Calculated properties

| formula | method | remark | forward activation barrier from the adsorbed reactant [eV] |
|---|---|---|---|
| CH2CHCH2O* → CH2CHCH2* + O* on Ru(0001) | optB88-vdW//rev-vdW-DF2 | the same calculation in rev-vdW-DF2 missed its lab check | 0.55 |